Computed values

amorphous SiO2 surface carrying 4.1 × 10¹⁴ OH/cm², band of the O-C stretch of CH3 bonded to O (3 modes per cell) at the reacting site after the step O-H* + Si(nPr)(OMe)3 → O-Si(nPr)(OMe)2* + MeOH, slab model with a cell area of 1.5 nm² by r2SCAN+rVV10 (remark: not checked against measurements; one small patch, and a learned potential made the glass; the product may have lower forms) => out-of-plane IR intensity per cell 77 km/mol
β-Si3N4(0001) with 6.0 NH2/nm² and 6.0 NH/nm², band of the bend of CH bonded to two C and Ru (mixed with the C-C stretch of CH bonded to two C and Ru; the highest in wavenumber of 4 such; 2 modes per cell) at the reacting site after the step N-H* + RuCp2 → N-Ru(C5H5)* + CpH, slab model with a cell area of 1.5 nm² by PBEsol (remark: not checked against measurements; the product may have lower forms) => out-of-plane IR intensity per cell 2.9 km/mol
amorphous InGaZnO4 surface carrying 6.9 × 10¹⁴ OH/cm², band of the rock of CH3 bonded to Si (mixed with the antisymmetric Si-C stretch of CH3 bonded to Si; the 2nd highest in wavenumber of 3 such; 2 modes per cell) at the reacting site after the step O-H* + SiMe3(NMe2) → O-SiMe3* + HNMe2, slab model with a cell area of 1.2 nm² by r2SCAN+rVV10 (remark: not checked against measurements; one small patch, and a learned potential made the glass; the product may have lower forms) => out-of-plane IR intensity per cell 15 km/mol
pristine Ru(0001), band of the antisymmetric C-H stretch of CH3 bonded to Ga (4 modes per cell) at the reacting site after the step GaMe3 → GaMe2* + Me*, slab model with a cell area of 1.0 nm² by rev-vdW-DF2 (remark: not checked against measurements; the product may have lower forms) => out-of-plane IR intensity per cell 3.0 km/mol
pristine Mo(110), band of the antisymmetric deformation of CH3 bonded to N (the lower in wavenumber of 2 such; 2 modes per cell) at the reacting site before the step NMe2* → NMe* + CH3* (earlier: NMe2 is adsorbed alone), slab model with a cell area of 1.1 nm² by rev-vdW-DF2 (remark: not checked against measurements) => out-of-plane IR intensity per cell 0.0 km/mol
Si(100)-(2×1), with one H on each dimer atom, band of the bend of SiH bonded to three Si (8 modes per cell) at the reacting site after the step Si-H* + Hf(MeCp)2Me(OMe) → Si-Hf(MeCp)2(OMe)* + CH4, 1.2 nm² cell by r2SCAN+rVV10 (remark: not checked against measurements; the product may have lower forms) => out-of-plane IR intensity per cell 1.5 km/mol
hydroxylated α-Al2O3(0001), with 15.3 bridging OH per nm², band of the O-H stretch of hydrogen-bonded OH bonded to two Al (one mode per cell) at the reacting site after the step O-H* + Ru(EtCp)2 → O-Ru(EtCp)* + EtCpH, 1.4 nm² cell by rev-vdW-DF2 (remark: not checked against measurements; the product may have lower forms) => out-of-plane IR intensity per cell 0.1 km/mol
pristine Cu(110), band of the antisymmetric Cu-N stretch of N bonded to two C and two Cu (mixed with the skeletal bend at N bonded to two C and two Cu; one mode per cell) at the reacting site after the step SiMe3(NMe2) → SiMe3* + NMe2*, slab model with a cell area of 1.1 nm² by r2SCAN+rVV10 (remark: not checked against measurements; the product may have lower forms) => out-of-plane IR intensity per cell 0.0 km/mol